Computed values

TiSrBaTe<sub>2</sub>Se<sub>2</sub> (space group P2<sub>1</sub>) / PBE0+SOC (remark: doubtful: the cell and its end members may not have kept one structure) / energy of mixing from BaSrTiSe4 and BaSrTiTe4 in the P21/m structure 5.089 meV/atom
ordered BaSrTiTe<sub>1.5</sub>Se<sub>2.5</sub> (space group P1) / PET-OMat-S (machine-learned potential) (remark: doubtful: the cell and its end members may not have kept one structure) / energy of mixing from BaSrTiSe4 and BaSrTiTe4 in the P21/m structure 10.88 meV/atom